| formula | space group | system | method | remark | result |
|---|---|---|---|---|---|
| MnNb5 | #123 | neutral vacant Nb site (next to 4 Mn and 10 Nb), 24-atom cell | r²SCAN+SOC | - | density of states N(E) averaged over approximately E_F ± 0.4 eV 1.060 states/eV per atom |
| Ag5Pd7 | #25 | Pt replacing Pd (site 1 of 5), 1 in 21 | PBEsol | - | density of states N(E) averaged over approximately E_F ± 0.4 eV 0.832 states/eV per atom |
| V2Te3 | - | Bi substituting for Te (site 1 of 3) in a sheet, 16.7% Bi | r²SCAN+SOC | - | density of states N(E) averaged over approximately E_F ± 0.4 eV 0.521 states/eV per atom |
| WC-type ZrTe | - | In replacing Zr, 1 in 18 | r2SCAN | - | density of states N(E) averaged over approximately E_F ± 0.4 eV 0.314 states/eV per atom |
| Y4GaN3 | P63/mmc | - | r2SCAN | - | density of states N(E) averaged over approximately E_F ± 0.4 eV 0.237 states/eV per atom |
| La2Au7Al3 | P2/m | Ga substituting for Al (next to 2 Al and 6 Au), 1 in 6 | HSE06 | - | density of states N(E) averaged over approximately E_F ± 0.4 eV 0.374 states/eV per atom |
| RuTa3 | #223 | - | r²SCAN+SOC | - | density of states N(E) averaged over approximately E_F ± 0.4 eV 0.596 states/eV per atom |
| Al3NbTi2 | #65 | Zn replacing Al (next to 4 Al, 2 Nb and 6 Ti), 1 in 18 | HSE06 | - | density of states N(E) averaged over approximately E_F ± 0.4 eV 0.480 states/eV per atom |
| In2AgAu8 | #71 | neutral Ag self-interstitial, 33-atom cell | PBEsol | - | density of states N(E) averaged over approximately E_F ± 0.4 eV 0.311 states/eV per atom |
| V4PS8 | F-43m | - | HSE06 | - | density of states N(E) averaged over approximately E_F ± 0.4 eV 0.175 states/eV per atom; near-E_F spin polarization -35.52 %; largest on-site spin moment 1.025 Bohr magnetons |
| Rh5Y2P2 | #123 | - | mBEEF | - | density of states N(E) averaged over approximately E_F ± 0.4 eV 0.435 states/eV per atom |
| BaCaN4 | C2 | neutral Ca interstitial, 24-atom cell | r2SCAN | - | density of states N(E) averaged over approximately E_F ± 0.4 eV 0.505 states/eV per atom |
| In2RuY6 | #189 | neutral In on the Ru site, 54-atom cell | PBEsol | - | density of states N(E) averaged over approximately E_F ± 0.4 eV 1.242 states/eV per atom |
| HfCoSi | Pnma | W substituting for Hf, 12.5% W | HSE06 | - | density of states N(E) averaged over approximately E_F ± 0.4 eV 0.375 states/eV per atom |
| ZrSnS3Se | Cm | Br substituting for S (site 4 of 6), 8.33% Br | HSE06+D3(BJ) | - | density of states N(E) averaged over approximately E_F ± 0.4 eV 0.099 states/eV per atom |
| CaPd12Sn3 | P4/mmm | Au substituting for Pd (site 2 of 5), 8.33% Au | HSE06 | - | density of states N(E) averaged over approximately E_F ± 0.4 eV 0.186 states/eV per atom |
| AgPtMg2Ba | #42 | - | HSE06 | - | density of states N(E) averaged over approximately E_F ± 0.4 eV 0.384 states/eV per atom |
| B2 RuV | #221 | Zn replacing vanadium, 1 in 16 | HSE12 | - | density of states N(E) averaged over approximately E_F ± 0.4 eV 0.722 states/eV per atom |
| CuMoNb2 | #123 | - | BEEF-vdW | - | density of states N(E) averaged over approximately E_F ± 0.4 eV 0.773 states/eV per atom |
| In4CuMg | #140 | Li replacing Mg, 1 in 4 | rev-vdW-DF2 | doubtful | density of states N(E) averaged over approximately E_F ± 0.4 eV 0.322 states/eV per atom |
| Sr2MgAu3Al4 | P-4m2 | neutral Sr interstitial, 30-atom cell | r2SCAN | - | density of states N(E) averaged over approximately E_F ± 0.4 eV 0.407 states/eV per atom |
| TiNbMoAl5 | P4/mmm | neutral Al-on-Mo antisite, 32-atom cell | LAK | - | density of states N(E) averaged over approximately E_F ± 0.4 eV 0.432 states/eV per atom |
| SnCu2Te3 | #8 | Li replacing Sn, 1 in 5 | r2SCAN | - | density of states N(E) averaged over approximately E_F ± 0.4 eV 0.342 states/eV per atom |
| Sn4CuNi | #123 | In replacing Sn, 1 in 16 | r2SCAN | - | density of states N(E) averaged over approximately E_F ± 0.4 eV 0.367 states/eV per atom |